Q: What does DFT (LDA) give for the perovskite polymorph of CaTiO3 ((111) film at 0% biaxial strain, space group Pnma, pseudocubic axes a ≤ b ≤ c) (remark: the same calculation in r2SCAN+rVV10 missed its lab check; functionals disagree on whether it's polar; r2SCAN+rVV10 missed a lab check of how strain shifts anatase's soft mode)?
A: The soft phonon frequency for polarization along a is 100 cm⁻¹, the frequency of the b-polarised soft phonon is 82 cm⁻¹, the soft phonon frequency for polarization along c is 82 cm⁻¹, the fractional soft-mode contribution to ε_ion along a is 0.20, the relative weight of the soft mode in the phonon part of the permittivity (E ∥ b) is 0.58 and the soft-mode dielectric strength normalised to the sum over all polar phonons (E ∥ c) is 0.58.

Q: What does r2SCAN+rVV10 give for rutile TiO2 with 1 Zr for Ti in 8 formula units ((110) film clamped to the lattice of IrO2, space group P1, the ideal rutile cell's axes a ≤ b) (remark: this method missed its lab check; for one orientation of the dopants; the cell is polar, so this may be a frozen ferroelectric's response; r2SCAN+rVV10 missed a lab check of how strain shifts anatase's soft mode; undoped rutile TiO2 comes out much too soft)?
A: The soft phonon frequency for polarization along a is 32 cm⁻¹, the frequency of the b-polarised soft phonon is 60 cm⁻¹, the soft phonon frequency for polarization along c is 32 cm⁻¹, the fractional soft-mode contribution to ε_ion along a is 0.19, the relative weight of the soft mode in the phonon part of the permittivity (E ∥ b) is 0.20 and the soft-mode dielectric strength normalised to the sum over all polar phonons (E ∥ c) is 0.53.

Task: estimate the DFT-PBEsol result for SrTiO3 in the perovskite structure with 4 La and 4 Ga substituting for Sr and Ti, respectively, per 8 f.u. (space group P1, single quasi-random configuration, relaxed stress-free cell, referred to pseudocubic axes a ≤ b ≤ c) (remark: the same calculation in r2SCAN+rVV10 missed its lab check; the cell is polar, so this may be a frozen ferroelectric's response; omits the quantum motion that keeps real SrTiO3 non-polar).
Answer: soft phonon frequency for polarization along a 116 cm⁻¹, frequency of the b-polarised soft phonon 126 cm⁻¹, soft phonon frequency for polarization along c 101 cm⁻¹, fractional soft-mode contribution to ε_ion along a 0.17, relative weight of the soft mode in the phonon part of the permittivity (E ∥ b) 0.12 and soft-mode dielectric strength normalised to the sum over all polar phonons (E ∥ c) 0.12

Q: What does DFT-PBEsol give for perovskite SrTiO3 ((001) film clamped to the lattice of SrRuO3, space group Cc, pseudocubic axes a ≤ b) (remark: the same calculation in r2SCAN+rVV10 missed its lab check; functionals disagree on how polar it is; the cell is polar, so this may be a frozen ferroelectric's response; its symmetry isn't settled; r2SCAN+rVV10 missed a lab check of how strain shifts anatase's soft mode; omits the quantum motion that keeps real SrTiO3 non-polar)?
A: The soft phonon frequency for polarization along a is 20 cm⁻¹, the frequency of the b-polarised soft phonon is 20 cm⁻¹, the soft phonon frequency for polarization along c is 94 cm⁻¹, the fractional soft-mode contribution to ε_ion along a is 0.48, the relative weight of the soft mode in the phonon part of the permittivity (E ∥ b) is 0.51 and the soft-mode dielectric strength normalised to the sum over all polar phonons (E ∥ c) is 0.90.

Task: estimate the DFT (LDA) result for rutile TiO2 ((001) film strained 25% of the way to the lattice of MoO2, space group I212121, the ideal rutile cell's axes a ≤ b) (remark: the same calculation in r2SCAN+rVV10 missed its lab check; its symmetry isn't settled; r2SCAN+rVV10 missed a lab check of how strain shifts anatase's soft mode; undoped rutile TiO2 comes out much too soft).
Answer: soft phonon frequency for polarization along a 101 cm⁻¹, frequency of the b-polarised soft phonon 101 cm⁻¹, soft phonon frequency for polarization along c 100 cm⁻¹, fractional soft-mode contribution to ε_ion along a 0.11, relative weight of the soft mode in the phonon part of the permittivity (E ∥ b) 0.11 and soft-mode dielectric strength normalised to the sum over all polar phonons (E ∥ c) 1

Q: What does DFT (LDA) give for a (110) rs-SrO/rs-BaO SL (1 cation planes alternating with 1, at zero stress, P4mm space group, pseudo-cubic axes ordered a ≤ b) (remark: the same calculation in r2SCAN+rVV10 missed its lab check; functionals disagree on how polar it is; the cell is polar, so this may be a frozen ferroelectric's response)?
A: The soft phonon frequency for polarization along a is 94 cm⁻¹, the frequency of the b-polarised soft phonon is 94 cm⁻¹, the soft phonon frequency for polarization along c is 188 cm⁻¹, the fractional soft-mode contribution to ε_ion along a is 0.22, the relative weight of the soft mode in the phonon part of the permittivity (E ∥ b) is 0.22 and the soft-mode dielectric strength normalised to the sum over all polar phonons (E ∥ c) is 0.82.

Q: What does DFT-PBEsol give for rutile TiO2 with 1 Al for Ti and 1 Cl for O in 8 formula units (lowest arrangement found, stress-free, space group Cm, the ideal rutile cell's axes a ≤ b) (remark: the same calculation in r2SCAN+rVV10 missed its lab check; the cell is polar, so this may be a frozen ferroelectric's response; undoped rutile TiO2 comes out much too soft)?
A: The soft phonon frequency for polarization along a is 62 cm⁻¹, the frequency of the b-polarised soft phonon is 62 cm⁻¹, the soft phonon frequency for polarization along c is 123 cm⁻¹, the fractional soft-mode contribution to ε_ion along a is 0.31, the relative weight of the soft mode in the phonon part of the permittivity (E ∥ b) is 0.31 and the soft-mode dielectric strength normalised to the sum over all polar phonons (E ∥ c) is 0.26.

Task: estimate the DFT (LDA) result for perovskite BaTiO3:Sn (4 Sn_Ti per 8 f.u.) (monoclinic Cc, single special quasirandom structure at zero stress, pseudocubic axes a ≤ b ≤ c) (remark: the same calculation in r2SCAN+rVV10 missed its lab check; the cell is polar, so this may be a frozen ferroelectric's response).
Answer: soft phonon frequency for polarization along a 228 cm⁻¹, frequency of the b-polarised soft phonon 219 cm⁻¹, soft phonon frequency for polarization along c 219 cm⁻¹, fractional soft-mode contribution to ε_ion along a 0.36, relative weight of the soft mode in the phonon part of the permittivity (E ∥ b) 0.16 and soft-mode dielectric strength normalised to the sum over all polar phonons (E ∥ c) 0.16

Task: estimate the DFT-PBEsol result for a (001) superlattice of perovskite SrTiO3 and BaZrO3 (2 and 2 cation planes in turn, stress-free, space group Pc, pseudocubic axes a ≤ b) (remark: the same calculation in r2SCAN+rVV10 missed its lab check; the cell is polar, so this may be a frozen ferroelectric's response; omits the quantum motion that keeps real SrTiO3 non-polar).
Answer: soft phonon frequency for polarization along a 126 cm⁻¹, frequency of the b-polarised soft phonon 126 cm⁻¹, soft phonon frequency for polarization along c 182 cm⁻¹, fractional soft-mode contribution to ε_ion along a 0.09, relative weight of the soft mode in the phonon part of the permittivity (E ∥ b) 0.09 and soft-mode dielectric strength normalised to the sum over all polar phonons (E ∥ c) 0.37

Q: What does r2SCAN+rVV10 give for TiO2 in the rutile structure with Al on 2 of the Ti sites and 1 O site left vacant in 16 formula units (lowest-energy arrangement considered, +2% biaxial epitaxial strain, (001) film, space group Cm, No. 8, ideal rutile axes ordered a ≤ b) (remark: this method missed its lab check; the rutile cell can't hold a distortion that may lower it; the cell is polar, so this may be a frozen ferroelectric's response; r2SCAN+rVV10 missed a lab check of how strain shifts anatase's soft mode; undoped rutile TiO2 comes out much too soft)?
A: The soft phonon frequency for polarization along a is 50 cm⁻¹, the frequency of the b-polarised soft phonon is 50 cm⁻¹, the soft phonon frequency for polarization along c is 50 cm⁻¹, the fractional soft-mode contribution to ε_ion along a is 0.22, the relative weight of the soft mode in the phonon part of the permittivity (E ∥ b) is 0.22 and the soft-mode dielectric strength normalised to the sum over all polar phonons (E ∥ c) is 0.83.

Task: estimate the DFT-PBEsol result for the 16-formula-unit anatase TiO2 cell containing 2 Sc_Ti and 1 oxygen vacancy (V_O) (most favorable arrangement found, cell and ions relaxed, space group Pm, axes referred to ideal anatase, a ≤ b) (remark: the same calculation in r2SCAN+rVV10 missed its lab check).
Answer: soft phonon frequency for polarization along a 243 cm⁻¹, frequency of the b-polarised soft phonon 77 cm⁻¹, soft phonon frequency for polarization along c 308 cm⁻¹, fractional soft-mode contribution to ε_ion along a 0.14, relative weight of the soft mode in the phonon part of the permittivity (E ∥ b) 0.26 and soft-mode dielectric strength normalised to the sum over all polar phonons (E ∥ c) 0.21

Task: estimate the DFT (LDA) result for perovskite SrTiO3 ((001) film at +2% biaxial strain, space group Ima2, pseudocubic axes a ≤ b) (remark: the same calculation in r2SCAN+rVV10 missed its lab check; the cell is polar, so this may be a frozen ferroelectric's response; r2SCAN+rVV10 missed a lab check of how strain shifts anatase's soft mode; omits the quantum motion that keeps real SrTiO3 non-polar).
Answer: soft phonon frequency for polarization along a 47 cm⁻¹, frequency of the b-polarised soft phonon 47 cm⁻¹, soft phonon frequency for polarization along c 73 cm⁻¹, fractional soft-mode contribution to ε_ion along a 0.32, relative weight of the soft mode in the phonon part of the permittivity (E ∥ b) 0.32 and soft-mode dielectric strength normalised to the sum over all polar phonons (E ∥ c) 0.14

Task: estimate the DFT (LDA) result for the perovskite polymorph of CaZrO3 (Pnma phase, no external stress, a ≤ b ≤ c in pseudocubic notation) (remark: the same calculation in r2SCAN+rVV10 missed its lab check).
Answer: soft phonon frequency for polarization along a 89 cm⁻¹, frequency of the b-polarised soft phonon 180 cm⁻¹, soft phonon frequency for polarization along c 180 cm⁻¹, fractional soft-mode contribution to ε_ion along a 0.61, relative weight of the soft mode in the phonon part of the permittivity (E ∥ b) 0.17 and soft-mode dielectric strength normalised to the sum over all polar phonons (E ∥ c) 0.17

Q: What does DFT-PBEsol give for perovskite-type SrHfO3 co-doped on the Hf sublattice with 1 Ga and 1 Ta per 8 formula units (lowest-energy configuration found, zero stress, space group P-1, pseudocubic axes with a ≤ b ≤ c) (remark: the same calculation in r2SCAN+rVV10 missed its lab check)?
A: The soft phonon frequency for polarization along a is 193 cm⁻¹, the frequency of the b-polarised soft phonon is 241 cm⁻¹, the soft phonon frequency for polarization along c is 181 cm⁻¹, the fractional soft-mode contribution to ε_ion along a is 0.12, the relative weight of the soft mode in the phonon part of the permittivity (E ∥ b) is 0.11 and the soft-mode dielectric strength normalised to the sum over all polar phonons (E ∥ c) is 0.15.

Task: estimate the DFT-PBEsol result for a rutile-type TiO2–GeO2 superlattice with (100) interfaces (m = 3 and n = 1 cation layers, stress σ = 0, SG P2/m, parent rutile basis) (remark: the same calculation in r2SCAN+rVV10 missed its lab check; undoped rutile TiO2 comes out much too soft).
Answer: soft phonon frequency for polarization along a 175 cm⁻¹, frequency of the b-polarised soft phonon 175 cm⁻¹, soft phonon frequency for polarization along c 66 cm⁻¹, fractional soft-mode contribution to ε_ion along a 0.25, relative weight of the soft mode in the phonon part of the permittivity (E ∥ b) 0.75 and soft-mode dielectric strength normalised to the sum over all polar phonons (E ∥ c) 0.54

Task: estimate the DFT-PBEsol result for rutile-type TiO2 with 1 Zr substituted for Ti per 8 formula units ((001) film, +2% epitaxial strain, P1 phase, parent rutile axes a ≤ b) (remark: the same calculation in r2SCAN+rVV10 missed its lab check; functionals disagree on how polar it is; the cell is polar, so this may be a frozen ferroelectric's response; r2SCAN+rVV10 missed a lab check of how strain shifts anatase's soft mode; undoped rutile TiO2 comes out much too soft).
Answer: soft phonon frequency for polarization along a 59 cm⁻¹, frequency of the b-polarised soft phonon 43 cm⁻¹, soft phonon frequency for polarization along c 88 cm⁻¹, fractional soft-mode contribution to ε_ion along a 0.18, relative weight of the soft mode in the phonon part of the permittivity (E ∥ b) 0.46 and soft-mode dielectric strength normalised to the sum over all polar phonons (E ∥ c) 0.46

Q: What does DFT (LDA) give for Ga-doped rutile TiO2 with 2 Ga replacing Ti and 2 interstitial Li per 8 formula units (lowest-energy configuration found, relaxed to zero stress, space group C2, parent rutile axes with a ≤ b) (remark: the same calculation in r2SCAN+rVV10 missed its lab check; functionals give different forms of the rutile cell; undoped rutile TiO2 comes out much too soft)?
A: The soft phonon frequency for polarization along a is 200 cm⁻¹, the frequency of the b-polarised soft phonon is 156 cm⁻¹, the soft phonon frequency for polarization along c is 123 cm⁻¹, the fractional soft-mode contribution to ε_ion along a is 0.41, the relative weight of the soft mode in the phonon part of the permittivity (E ∥ b) is 0.11 and the soft-mode dielectric strength normalised to the sum over all polar phonons (E ∥ c) is 0.19.

Task: estimate the DFT-PBEsol result for RP Sr3Ti2O7 (epitaxial (001) film at -1% misfit strain, I4/mmm symmetry, axes referred to the undistorted Ruddlesden-Popper cell, a ≤ b) (remark: the same calculation in r2SCAN+rVV10 missed its lab check; r2SCAN+rVV10 missed a lab check of how strain shifts anatase's soft mode).
Answer: soft phonon frequency for polarization along a 136 cm⁻¹, frequency of the b-polarised soft phonon 136 cm⁻¹, soft phonon frequency for polarization along c 188 cm⁻¹, fractional soft-mode contribution to ε_ion along a 0.34, relative weight of the soft mode in the phonon part of the permittivity (E ∥ b) 0.34 and soft-mode dielectric strength normalised to the sum over all polar phonons (E ∥ c) 0.39

Task: estimate the DFT-PBEsol result for perovskite SrTiO3 with 3 Ba for Sr in 4 formula units (lowest arrangement found, (001) film at +3% biaxial strain, space group Pmm2, pseudocubic axes a ≤ b) (remark: the same calculation in r2SCAN+rVV10 missed its lab check; for one orientation of the dopants; the cell is polar, so this may be a frozen ferroelectric's response; r2SCAN+rVV10 missed a lab check of how strain shifts anatase's soft mode; omits the quantum motion that keeps real SrTiO3 non-polar).
Answer: soft phonon frequency for polarization along a 66 cm⁻¹, frequency of the b-polarised soft phonon 66 cm⁻¹, soft phonon frequency for polarization along c 155 cm⁻¹, fractional soft-mode contribution to ε_ion along a 0.11, relative weight of the soft mode in the phonon part of the permittivity (E ∥ b) 0.11 and soft-mode dielectric strength normalised to the sum over all polar phonons (E ∥ c) 0.13

Q: What does DFT (LDA) give for perovskite SrHfO3 ((110) film at -2% biaxial strain, space group Pnma, pseudocubic axes a ≤ b) (remark: the same calculation in r2SCAN+rVV10 missed its lab check; r2SCAN+rVV10 missed a lab check of how strain shifts anatase's soft mode)?
A: The soft phonon frequency for polarization along a is 175 cm⁻¹, the frequency of the b-polarised soft phonon is 175 cm⁻¹, the soft phonon frequency for polarization along c is 145 cm⁻¹, the fractional soft-mode contribution to ε_ion along a is 0.18, the relative weight of the soft mode in the phonon part of the permittivity (E ∥ b) is 0.18 and the soft-mode dielectric strength normalised to the sum over all polar phonons (E ∥ c) is 0.16.

Task: estimate the DFT-PBEsol result for TiO2 (anatase) ((100) film at +2% biaxial strain, space group Imma, the ideal anatase cell's axes) (remark: the same calculation in r2SCAN+rVV10 missed its lab check; r2SCAN+rVV10 missed a lab check of how strain shifts anatase's soft mode).
Answer: soft phonon frequency for polarization along a 261 cm⁻¹, frequency of the b-polarised soft phonon 172 cm⁻¹, soft phonon frequency for polarization along c 312 cm⁻¹, fractional soft-mode contribution to ε_ion along a 0.74, relative weight of the soft mode in the phonon part of the permittivity (E ∥ b) 0.93 and soft-mode dielectric strength normalised to the sum over all polar phonons (E ∥ c) 0.99

Task: estimate the DFT-PBEsol result for perovskite SrTiO3:Ba (4 Ba_Sr per 8 f.u.) (one quasi-random cell, (001) film at 0% biaxial strain, space group Cc, pseudocubic axes a ≤ b) (remark: the same calculation in r2SCAN+rVV10 missed its lab check; for one orientation of the dopants; the cell is polar, so this may be a frozen ferroelectric's response; r2SCAN+rVV10 missed a lab check of how strain shifts anatase's soft mode; omits the quantum motion that keeps real SrTiO3 non-polar).
Answer: soft phonon frequency for polarization along a 133 cm⁻¹, frequency of the b-polarised soft phonon 133 cm⁻¹, soft phonon frequency for polarization along c 91 cm⁻¹, fractional soft-mode contribution to ε_ion along a 0.29, relative weight of the soft mode in the phonon part of the permittivity (E ∥ b) 0.29 and soft-mode dielectric strength normalised to the sum over all polar phonons (E ∥ c) 0.16

Q: What does DFT-PBEsol give for rutile TiO2 with 1 In for Ti and 1 F for O in 8 formula units (lowest arrangement found, stress-free, space group Cm, the ideal rutile cell's axes a ≤ b) (remark: the same calculation in r2SCAN+rVV10 missed its lab check; the cell is polar, so this may be a frozen ferroelectric's response; undoped rutile TiO2 comes out much too soft)?
A: The soft phonon frequency for polarization along a is 25 cm⁻¹, the frequency of the b-polarised soft phonon is 25 cm⁻¹, the soft phonon frequency for polarization along c is 119 cm⁻¹, the fractional soft-mode contribution to ε_ion along a is 0.63, the relative weight of the soft mode in the phonon part of the permittivity (E ∥ b) is 0.63 and the soft-mode dielectric strength normalised to the sum over all polar phonons (E ∥ c) is 0.13.

Task: estimate the r2SCAN+rVV10 result for Sr-doped rutile TiO2 with 1 Sr replacing Ti and 2 interstitial H per 8 formula units (most stable configuration found, cell and ions fully relaxed, Cm symmetry, ideal rutile axes (a ≤ b)) (remark: this method missed its lab check; the rutile cell is partly reconstructed; functionals disagree on how polar it is; undoped rutile TiO2 comes out much too soft).
Answer: soft phonon frequency for polarization along a 48 cm⁻¹, frequency of the b-polarised soft phonon 48 cm⁻¹, soft phonon frequency for polarization along c 160 cm⁻¹, fractional soft-mode contribution to ε_ion along a 0.24, relative weight of the soft mode in the phonon part of the permittivity (E ∥ b) 0.15 and soft-mode dielectric strength normalised to the sum over all polar phonons (E ∥ c) 0.11

Task: estimate the DFT (LDA) result for a (111) rs-MgO/rs-BeO SL (2 and 1 cation planes in turn, stress-free, space group Pc, pseudocubic axes a ≤ b ≤ c) (remark: the same calculation in r2SCAN+rVV10 missed its lab check; the rock-salt cell is probably only metastable; the rock-salt cell is far from its ideal form; functionals give different space groups).
Answer: soft phonon frequency for polarization along a 416 cm⁻¹, frequency of the b-polarised soft phonon 416 cm⁻¹, soft phonon frequency for polarization along c 301 cm⁻¹, fractional soft-mode contribution to ε_ion along a 0.21, relative weight of the soft mode in the phonon part of the permittivity (E ∥ b) 0.21 and soft-mode dielectric strength normalised to the sum over all polar phonons (E ∥ c) 0.11

Task: estimate the DFT (LDA) result for perovskite CaTiO3:Hf (3 Hf_Ti per 8 f.u.) (space group P1, single quasi-random configuration, relaxed stress-free cell, referred to pseudocubic axes a ≤ b ≤ c) (remark: the same calculation in r2SCAN+rVV10 missed its lab check; the cell is polar, so this may be a frozen ferroelectric's response).
Answer: soft phonon frequency for polarization along a 85 cm⁻¹, frequency of the b-polarised soft phonon 85 cm⁻¹, soft phonon frequency for polarization along c 185 cm⁻¹, fractional soft-mode contribution to ε_ion along a 0.11, relative weight of the soft mode in the phonon part of the permittivity (E ∥ b) 0.29 and soft-mode dielectric strength normalised to the sum over all polar phonons (E ∥ c) 0.10

Q: What does DFT (LDA) give for TiO2 in the rutile structure ((101) film strained 25% of the way to the lattice of WO2, space group P21/c, the ideal rutile cell's axes) (remark: the same calculation in r2SCAN+rVV10 missed its lab check; its symmetry isn't settled; r2SCAN+rVV10 missed a lab check of how strain shifts anatase's soft mode; undoped rutile TiO2 comes out much too soft)?
A: The soft phonon frequency for polarization along a is 73 cm⁻¹, the frequency of the b-polarised soft phonon is 75 cm⁻¹, the soft phonon frequency for polarization along c is 73 cm⁻¹, the fractional soft-mode contribution to ε_ion along a is 0.52, the relative weight of the soft mode in the phonon part of the permittivity (E ∥ b) is 0.47 and the soft-mode dielectric strength normalised to the sum over all polar phonons (E ∥ c) is 0.87.

Task: estimate the r2SCAN+rVV10 result for TiO2 in the rutile structure with La on 1 of the Ti sites and Cl on 1 of the O sites in 8 formula units (energetically preferred among the configurations studied, free of stress, space group No. 44 (Imm2), a ≤ b (ideal rutile host axes)) (remark: this method missed its lab check; the cell is polar, so this may be a frozen ferroelectric's response; undoped rutile TiO2 comes out much too soft).
Answer: soft phonon frequency for polarization along a 80 cm⁻¹, frequency of the b-polarised soft phonon 80 cm⁻¹, soft phonon frequency for polarization along c 210 cm⁻¹, fractional soft-mode contribution to ε_ion along a 0.25, relative weight of the soft mode in the phonon part of the permittivity (E ∥ b) 0.25 and soft-mode dielectric strength normalised to the sum over all polar phonons (E ∥ c) 0.28

Q: What does DFT-PBEsol give for TiO2 in the rutile structure with Mg on 1 of the Ti sites and 1 O site left vacant in 8 formula units (lowest-energy configuration found, (110) film epitaxially strained to IrO2, space group Cm, axes of the ideal rutile cell with a ≤ b) (remark: the same calculation in r2SCAN+rVV10 missed its lab check; functionals disagree on whether it's polar; for one orientation of the dopants; the cell is polar, so this may be a frozen ferroelectric's response; its symmetry isn't settled; r2SCAN+rVV10 missed a lab check of how strain shifts anatase's soft mode; undoped rutile TiO2 comes out much too soft)?
A: The soft phonon frequency for polarization along a is -10 cm⁻¹, the frequency of the b-polarised soft phonon is -10 cm⁻¹, the soft phonon frequency for polarization along c is 157 cm⁻¹, the fractional soft-mode contribution to ε_ion along a is 0.76, the relative weight of the soft mode in the phonon part of the permittivity (E ∥ b) is 0.76 and the soft-mode dielectric strength normalised to the sum over all polar phonons (E ∥ c) is 0.17.

Task: estimate the DFT (LDA) result for TiO2 in the rutile structure with La on 2 of the Ti sites and Cl on 2 of the O sites in 8 formula units (lowest-energy configuration found, relaxed to zero stress, space group P1, parent rutile axes with a ≤ b) (remark: the same calculation in r2SCAN+rVV10 missed its lab check; the rutile cell is probably only metastable; the rutile cell is partly reconstructed; undoped rutile TiO2 comes out much too soft).
Answer: soft phonon frequency for polarization along a 161 cm⁻¹, frequency of the b-polarised soft phonon 161 cm⁻¹, soft phonon frequency for polarization along c 209 cm⁻¹, fractional soft-mode contribution to ε_ion along a 0.12, relative weight of the soft mode in the phonon part of the permittivity (E ∥ b) 0.14 and soft-mode dielectric strength normalised to the sum over all polar phonons (E ∥ c) 0.20

Q: What does DFT (LDA) give for anatase TiO2 with 1 Gd for Ti and 1 F for O in 8 formula units (lowest arrangement found, stress-free, space group Cm, the ideal anatase cell's axes a ≤ b) (remark: the same calculation in r2SCAN+rVV10 missed its lab check; the cell is polar, so this may be a frozen ferroelectric's response)?
A: The soft phonon frequency for polarization along a is 270 cm⁻¹, the frequency of the b-polarised soft phonon is 45 cm⁻¹, the soft phonon frequency for polarization along c is 354 cm⁻¹, the fractional soft-mode contribution to ε_ion along a is 0.44, the relative weight of the soft mode in the phonon part of the permittivity (E ∥ b) is 0.23 and the soft-mode dielectric strength normalised to the sum over all polar phonons (E ∥ c) is 0.24.

Q: What does DFT (LDA) give for TiO2 in the rutile structure with Al on 2 of the Ti sites and 1 O site left vacant in 8 formula units (lowest arrangement found, (101) film at 0% biaxial strain, space group Cm, the ideal rutile cell's axes) (remark: the same calculation in r2SCAN+rVV10 missed its lab check; r2SCAN+rVV10 missed a lab check of how strain shifts anatase's soft mode; undoped rutile TiO2 comes out much too soft)?
A: The soft phonon frequency for polarization along a is 272 cm⁻¹, the frequency of the b-polarised soft phonon is 272 cm⁻¹, the soft phonon frequency for polarization along c is 126 cm⁻¹, the fractional soft-mode contribution to ε_ion along a is 0.11, the relative weight of the soft mode in the phonon part of the permittivity (E ∥ b) is 0.11 and the soft-mode dielectric strength normalised to the sum over all polar phonons (E ∥ c) is 0.13.